{"formula": "molecular N2 trapped interstitially in an amorphous In/Ga/Zn oxide, In:Ga:Zn = 1:1:2", "case": "averaged over void-adjacent sites", "xc": "DD-PBE0", "remark": "a learned potential made the glass; not checked against measurements; a lower hop is often missed; one hop doesn't show how mobile it is", "barrier height of the easiest single hop of N2 to a new site, charge state 0 [eV]": 1.97}
{"formula": "interstitial F in amorphous InGaZnO4", "case": "mean over 3 sites with 1 In + 2 Zn around the defect's anion", "xc": "HSE06 hybrid DFT", "remark": "a learned potential made the glass; not checked against measurements; a lower hop is often missed; one hop doesn't show how mobile it is", "lowest single-hop migration barrier of F, charge -1 [eV]": 1.07}
{"formula": "single H substituting for one O in amorphous In–Ti oxide of composition In:Ti = 5:1", "case": "3-site average, local environment 2 In + 1 Ti", "xc": "HSE06 hybrid DFT", "remark": "a learned potential made the glass; not checked against measurements; in r2SCAN it would probably ionise first at some sites", "smallest single-jump barrier for metal-bonded H to form a hydroxyl group, charge state +1 [eV]": 0.87}
{"formula": "a-In-Si-O (In:Si = 5:1) containing an H_i defect", "case": "3 sites averaged, 2 In around the site", "xc": "HSE06 hybrid DFT", "remark": "a learned potential made the glass; not checked against measurements; in r2SCAN it would probably ionise first at some sites; a larger cell would probably lower r2SCAN's barrier at some sites", "smallest single-jump barrier for metal-bonded H to form a hydroxyl group, charge state -1 [eV]": 1.15}
{"formula": "O-vacancy defect in a-In-Al-Zn-O of metal composition In:Al:Zn = 3:1:2 (atomic)", "case": "mean of the values at the individual sites", "xc": "DD-PBE0", "remark": "a learned potential made the glass; not checked against measurements", "minimum single-hop barrier for vacancy migration, q = +2 [eV]": 0.64}
{"formula": "O-vacancy defect in a-In-Ga-Zn-O of metal composition In:Ga:Zn = 3:2:1 (atomic)", "case": "average of 3 O sites with 4 nearest-neighbor In", "xc": "HSE06 hybrid DFT", "remark": "a learned potential made the glass; not checked against measurements", "minimum single-hop barrier for vacancy migration, q = +2 [eV]": 0.42}
{"formula": "F on O's site in amorphous In-Ga-Zn oxide (In:Ga:Zn = 2:3:1)", "case": "mean over sites", "xc": "HSE06 hybrid DFT", "remark": "a learned potential made the glass; not checked against measurements; a lower hop is often missed; one hop doesn't show how mobile it is", "lowest single-hop migration barrier of F, charge +1 [eV]": 1.57}
{"formula": "a-Sn-Zn-O (Sn:Zn = 1:1) containing an H_i defect", "case": "mean over 5 sites with 2 Sn around the hydroxyl's O", "xc": "HSE06 hybrid DFT", "remark": "a learned potential made the glass; not checked against measurements", "minimum activation energy for a single proton jump to another O, charge state +1 [eV]": 0.65}